Calculated properties

crystal, system, theory, remark, result
In interstitial near the amorphous Al₂O₃/amorphous InGaZn₄O₇ interface, "a-InGaZn₄O₇, 1.6 Å from interface 2, bonding 5 O (charge +3) / 4 O + 1 Zn (charge +1)", TASK, one site in one model; a metastable level in HSE06; the glass itself may hold the carrier; includes a wider rearrangement of the stack; the defect moves or rebonds away from this site; not converged with the cell's size; the same calculation in HSE06 missed its lab check, transition level above valence band of amorphous InGaZn4O7 (+2/+1) 1.47 eV
B1 MgO, "magnesium-site rhenium (Re_Mg), Q = +1, spin-1 state, approximately tetragonal D4h symmetry", r2SCAN on HSE06 geometries, -, net spin on all the Mg atoms 0.03 electrons; net spin on all the O atoms 0.46 electrons; net spin on all the Re atoms 1.51 electrons
"silicon (001) (clean, 2x1 reconstruction)", "gain peak (mostly the symmetric Si-H stretch of SiH2 bonded to two Ge) in the infrared difference spectrum (after less before, reacting groups only, field normal to the surface, 20 cm-1 line width) of the step SiH2(g) → SiH2* (at the two atoms of one dimer (bare Ge and bare Ge)), 2.4 nm² surface cell", r2SCAN+rVV10, not checked against measurements; the product may have lower forms, "infrared intensity gained (per cell, as that of one line of the same height) 34 km/mol"
MoF₅ on Si-terminated Mo₃Si(110) with 14.8 H atoms per nm² preadsorbed, supercell area of 1.35 nm², optB88-vdW//rev-vdW-DF2, "the same calculation in rev-vdW-DF2 missed its lab check on clean surfaces; the layer rearranges into a higher form than its reference, and a lower one may exist; it may split as it lands; an adsorbed state may be short-lived", change in adsorption energy from the clean surface (positive if weaker) 0.31 eV